We ran PBEsol+SOC on BaCrO₆SrTa [#216] (remark: not the ground state; doubtful: it includes the strain energy of another functional's geometry) and found that its energy of mixing from Sr2CrTaO6 and Ba2CrTaO6 in the I4/m structure is 6.381 meV/atom.